First-principles data

formula	symmetry	functional	calculated least direct gap [eV]
triclinic F11OV3	P1	HSE06 hybrid DFT	3.52